r²SCAN+U run on FeP₂TeO₈ in P1̄, triclinic finished: electron effective mass at 3° from the normal to the bc plane = 1.2 m_e, electron effective mass at 13° from [011] = 2.9 m_e, electron effective mass at 6° from [011̄] = 14 m_e
r2SCAN meta-GGA run on TlScS₂ in R3̄m, rhombohedral finished: electron effective mass in the ab plane = 0.79 m_e, electron effective mass along the c axis = 0.86 m_e
r²SCAN+rVV10 run on Sr₃Pr₂UP₆ in C2/m, monoclinic finished: electron mass parallel to the b-axis = 6.3 m_e, electron effective mass in a direction tilted 15 degrees from the a axis = 7.6 m_e, electron effective mass at 15° from c* = 8.8 m_e
r²SCAN+rVV10 run on Tl₃LaNp₂S₆ in C2/m, monoclinic finished: electron effective mass perpendicular to the bc plane = 1.6 m_e, electron mass parallel to the b-axis = 1.8 m_e, electron effective mass along the c axis = 3.1 m_e